DFT results

compound & symmetry & case & theory & remark & result \\
\hline
RhCu7 & Fm-3m & neutral Rh-on-Cu antisite (next to 12 Cu), 32-atom cell, Rh-rich & SOGGA & - & E_f 0.62 eV \\
Sc₆TeS₄ & C2/m, monoclinic & - & PET-OMat-S (machine-learned potential) & - & atomic volume 20.1 Å^3/atom \\
lithium indium gallium selenide Li₂InGaSe₄ & I4̄, tetragonal & neutral In vacancy, 40-atom cell & hybrid DFT (HSE06) & doubtful & computed largest spacing between adjacent energy levels near the Fermi level 1.118 eV \\
Sr2Rh4Ga3Sn & P-4m2 & neutral Sn-on-Rh antisite (site 1 of 3), 30-atom cell, from the pure elements & PET-OMAD-S (machine-learned potential) & - & E_f 1.33 eV \\
indium gallium phosphide In₂GaP₃ & P2₁, monoclinic & neutral P vacancy (next to 1 Ga and 3 In), 24-atom cell & hybrid DFT (HSE06) & - & computed largest spacing between adjacent energy levels near the Fermi level 0.824 eV; computed electronic gap between occupied and empty levels 0.000 eV \\
intermetallic Pd₂Bi & Cmc2₁, orthorhombic & - & hybrid DFT (HSE06) & - & D(E) averaged from about 0.4 eV below to about 0.4 eV above EF 0.267 states/eV per atom \\
intermetallic Cr₂Fe₅ (101) & I4/mmm, tetragonal & 8.4 Å film & DFT-PBEsol & doubtful & magnetic moment 1.54 μB/atom \\
CaAg2GaS4 & I-42m & Te substituting for S, 1 in 16 & DFT-PBEsol & - & substitution energy E_sub 0.85 eV \\
intermetallic La₂Ir₃Hg & R3̄m, rhombohedral & - & DFT (r2SCAN) & - & formation enthalpy -0.54 eV per atom \\
indium gallium aluminum oxide InGaAl₂O₆ & R3̄, rhombohedral & Ti incorporated on the In sublattice, 1 in 4 & DFT-PBEsol & - & computed largest spacing between adjacent energy levels near the Fermi level 3.379 eV; computed electronic gap between occupied and empty levels 0.000 eV \\
zirconium iridium boride Zr₂Ir₆B & Fm3̄m, cubic & - & DFT-PBEsol & - & computed band gap 0.00 eV \\
hafnium zirconium tin selenide HfZrSn₂Se₈ & P3̄m1, trigonal & P incorporated on the Se sublattice (site 2 of 4), 1 in 24 & vdW-DF2 & doubtful & substitution energy E_sub 1.61 eV \\
A15 V₃Sb & Pm3̄n, cubic & Sn incorporated on the Sb sublattice, 1 in 8 & r2SCAN+D3(BJ)+SOC & - & D(E) averaged from about 0.4 eV below to about 0.4 eV above EF 0.792 states/eV per atom \\
Ge₂Si & Pmm2, orthorhombic & neutral antisite Si on the Ge sublattice (site 8 of 8), 48-atom cell, Si-rich & BEEF-vdW & doubtful: it includes the strain energy of another functional's geometry & E_f 0.03 eV \\
intermetallic CaPd₇ & Fm3̄m, cubic & neutral Pd vacancy (next to 2 Ca and 10 Pd), 32-atom cell, Pd-rich & optB86b-vdW & doubtful: it includes the strain energy of another functional's geometry & E_f 1.21 eV \\
ThCr2Si2-type HoFe₂Si₂ (100) & - & 3.9 Å film & DFT (r2SCAN) & doubtful: the cell isn't fully relaxed & WF 4.03 eV \\
MoSi₂O₆ & C2/c, monoclinic & - & DFT-PBEsol & - & atomic volume 11.3 Å^3/atom \\
Zr5Sn3 & P63/mcm & - & hybrid DFT (HSE06) & - & D(E) averaged from about 0.4 eV below to about 0.4 eV above EF 0.447 states/eV per atom \\
LiPF₆ & Fm3̄m, cubic & - & DFT-PBEsol & - & computed band gap 7.67 eV \\
ZrMoWO8 & Cm & - & PET-OMat-S (machine-learned potential) & - & Debye temperature derived from elastic moduli 277.3 K \\
Li2Cu2TiS4 & I-42m & - & DFT-PBEsol & - & elastic constant C13 28.44 GPa; elastic constant C33 56.00 GPa; elastic constant C44 9.90 GPa; VRH Poisson's ratio 0.320; aggregate compressional wave velocity VP 4.713 km/s; polycrystalline shear wave velocity 2.427 km/s \\
In₄GaAs₃Sb₂ & Cm, monoclinic & neutral As self-interstitial, 30-atom cell, from the pure elements & hybrid DFT (HSE06) & doubtful: it includes the strain energy of another functional's geometry & E_f 2.71 eV \\
iridium tungsten oxide IrWO₅ & Amm2, orthorhombic & - & HSE03 & - & D(E) averaged from about 0.4 eV below to about 0.4 eV above EF 0.215 states/eV per atom \\
Pt2AuGa2 & P4/mbm & (100) surface, 14.8 Å film & r2SCAN+D3(BJ)-ATM & - & surface energy γ 1.50 J m-2 \\
intermetallic Ni₆AuIn₄Bi & P6̄m2, hexagonal & Cd incorporated on the In sublattice (site 2 of 3), 1 in 12 & hybrid DFT (HSE06) & - & D(E) averaged from about 0.4 eV below to about 0.4 eV above EF 0.361 states/eV per atom \\
zirconium nickel silicide ZrNi₅Si & P4/mmm, tetragonal & Pt incorporated on the Ni sublattice (12-fold site), 1 in 20 & DFT (LDA) & - & D(E) averaged from about 0.4 eV below to about 0.4 eV above EF 0.338 states/eV per atom \\
mitrofanovite Pt₃Te₄ & - & Ir incorporated on the Pt sublattice (next to 3 Pt and 3 Te), 1 in 12 & SevenNet-l3i5 (machine-learned potential) & - & substitution energy E_sub 0.67 eV \\
indium iron selenide In₇FeSe₈ & P3m1, trigonal & close pair & HSE06+D3(BJ) & doubtful: the run may have ended in a false, metastable or unconverged electronic or spin state & computed electronic gap between occupied and empty levels 0.000 eV \\
SrRuTeO6 & P312 & neutral Te interstitial, 27-atom cell, from the pure elements & hybrid DFT (HSE06) & - & E_f 4.26 eV \\
calcium ruthenium oxide Ca₆RuO₈ & Fm3̄m, cubic & - & r2SCAN+rVV10 & - & D(E) averaged from about 0.4 eV below to about 0.4 eV above EF 0.262 states/eV per atom; spin polarization ratio near the Fermi energy -100 %; largest local spin magnetic moment μ_spin 1.313 μ_B \\
intermetallic Ru₃Ir₂NiAl₂ & - & (110) slab, about 8 Å thick (on the ordered crystal's own axes), with Ti for the outermost Al & hybrid DFT (HSE06) & - & D(E) averaged from about 0.2 eV below to about 0.2 eV above EF 0.537 states/eV per atom \\
SrSiAs₂O₈ (100) & C2/m, monoclinic & 3.9 Å film & DFT-PBEsol & - & computed Eg^dir 0.532 eV \\